DFT results

formula & space group & system & method & result \\
\hline
Ti3ReNi2 & P4/mmm & +3% uniaxial strain along [100] & DFT (r2SCAN) & lowest optical phonon at the zone centre (negative if imaginary) 95.72 cm⁻¹ \\
MoSbBi & I4/mmm, #139 & +1.5% biaxial strain in the (001) plane & rVV10 & volume 26.7 Å³ per atom \\